Computed values

Compound & Case & Method & Remark & Thermochemical reaction threshold ΔE(0 K) [eV] \\
\hline
the gas-phase dissociative electron attachment e⁻ + nPrOH → CH3CH2CH2O + H⁻ & parent molecule: 1-propanol & CCSD(T)//ωB97X-D3(BJ) & not checked against measurements & 3.71 \\
gas-phase dissociative ionization e⁻ + GeMe3(NSi2H6) → GeMe2(NSi2H6) + CH3⁺ + 2 e⁻ & - & ωB97M-V//ωB97X-D3(BJ) & not checked against measurements & 13.16 \\
gas-phase ion-pair formation e⁻ + GeMe2(NH2)2 → GeMe2(NH2)⁺ + NH2⁻ + e⁻ & - & CCSD(T)//ωB97X-D3(BJ) & not checked against measurements & 9.03 \\
gas-phase dissociative electron attachment e⁻ + TiCpMe2 → TiCpMe⁻ + CH3 & - & ωB97M-V//ωB97X-D3(BJ) & not checked against measurements; a ground state's spin is unsure & 2.35 \\
gas-phase negative ion formation via e⁻ + GaCl$_2$(AsH$_3$) → GaCl(AsH$_3$)⁻ + Cl & - & r²SCAN-D4//ωB97X-D3(BJ) & not checked against measurements & 2.11 \\
gas-phase dissociative ionization e⁻ + Ni(acac)2 → Ni(acac)⁺ + acac + 2 e⁻ & acac: acetylacetonato & r²SCAN-D4//ωB97X-D3(BJ) & not checked against measurements; a ground state's spin is unsure & 11.21 \\
gas-phase dissociative ionization e⁻ + AsH2(SiMe3) → AsH(SiMe3) + H⁺ + 2 e⁻ & - & PBE0-D3(BJ)//ωB97X-D3(BJ) & not checked against measurements & 16.67 \\
the gas-phase dissociative ionization e⁻ + HfCl3(NHtBu) → HfCl3 + NHtBu⁺ (rearranged) + 2 e⁻ & - & r²SCAN-D4//ωB97X-D3(BJ) & not checked against measurements & 9.40 \\